First-principles data

Q: What does PBEsol give for Fe$_{3}$O$_{4}$ (F-43m)?
A: The magnetic moment is 1.22 μB/atom.
Experimentally, Fe3O4 (magnetite) has a saturation moment per atom of 0.586 μB (extrapolated to 0 K).